Computed values

Formula  Symmetry  Case  Functional  Remark  DOS within ~0.4 eV of E$_F$ [states/eV per atom]
ZrSnS2Se2  P2/m  P substituting for Se, 1 in 8  r2SCAN+D3(BJ)  doubtful  0.195
cubic NbAu$_3$  Fm$\bar{3}$m  -  r2SCAN  -  0.470